Task: estimate the PBE result for Co3NiSi8 (Cmmm, No. 65) (at p = 8 GPa).
Answer: mean density of states in a window of roughly ±0.4 eV centred on E_F 0.264 states/eV per atom

Task: estimate the optB86b-vdW result for WRu3O8 (P2/m) (+1.5% biaxial strain in the (001) plane) (remark: doubtful: the average over energy may be far from the value at the Fermi level itself, and can even change the other way).
Answer: mean density of states in a window of roughly ±0.4 eV centred on E_F 0.632 states/eV per atom

Task: estimate the r²SCAN result for WNbAl10 (P312, No. 149) (uniaxially strained by -3% along [0001]) (remark: doubtful).
Answer: mean density of states in a window of roughly ±0.4 eV centred on E_F 0.273 states/eV per atom

Q: What does PBE+D3(BJ) give for Zr2TiMoSe8 (P2/m, No. 10) (uniaxially strained by -1.5% along [010]) (remark: doubtful: the average over energy may be far from the value at the Fermi level itself, and can even change the other way)?
A: The mean density of states in a window of roughly ±0.4 eV centred on E_F is 0.460 states/eV per atom.